Compound & Case & Theory & Surface energy γ [J/m^2] & lab value \\
\hline
(110)-oriented face-centered cubic Pt surface & outermost layer Pt, subsurface Pt & r2SCAN meta-GGA & 2.1 & Pt (Fm-3m): mean surface energy 2.28 J/m² (at the melting point) \\